First-principles data

Crystal  Space group  System  Method  Remark  Result
Sc$_{6}$Au$_{5}$Ag  Cmmm, no. 65  (010) face, 14.3 Å thick film  HSE06  doubtful: it includes the strain energy of another functional's geometry  surface energy σ 1.2 J/m²
Ti$_{6}$PtSn  Pm-3, no. 200  Au$_{\mathrm{Pt}}$, site fraction 1/4  MACE-MPA-0 (machine-learned potential)  -  substitution energy 1.2 eV
Ca$_{2}$H$_{3}$F  Pmc2$_{1}$, no. 26  -  PBEsol  -  formation enthalpy -1.4 eV atom⁻¹
LaYCu$_{2}$Si$_{2}$  -  slab model of the (11-20) surface, thickness ≈ 8 Å, indices referred to the ordered cell  HSE06  -  WF 3.5 eV
Sr$_{2}$IrAuIn$_{4}$  Amm2, no. 38  In$_{\mathrm{Au}}^{×}$, 32 atoms/cell  vdW-DF3-opt2  -  density of states within about 0.4 eV of the Fermi energy 0.472 states/eV per atom
TiRuFeAl  F-43m  -  PBEsol  -  B$_{0}$ 208 GPa
MgBe$_{2}$Zn$_{2}$S$_{5}$  R3m, no. 160  Al$_{\mathrm{Zn}}$ (site 2 of 2), site fraction 1/6  PBEsol  doubtful  M$_{tot}$ per cell 0.000 μB; maximum site-projected spin moment 0.000 μB
Sn$_{2}$Ge$_{8}$SeS$_{5}$Te$_{4}$  Amm2, no. 38  -  PET-MAD-S 1.6 (machine-learned potential)  -  V/N 25 A^3/atom
rock-salt InSe  -  (001) face, 11.6 Å thick film  PBEsol  -  density of states within about 0.2 eV of the Fermi energy 0.400 states/eV per atom
AgAlGeSe$_{4}$  I-4, no. 82  Br$_{\mathrm{Se}}$, site fraction 1/20  PBEsol  -  substitution energy 0.3 eV
GdPdAl  -  slab model of the (10-10) surface, about 12 Å thick, with scandium in place of the outermost gadolinium  HSE06  -  magnetization M 1.6 μB/atom
Ba$_{2}$AuCu  Fm-3m, no. 225  -  r2SCAN  -  V/N 31 A^3/atom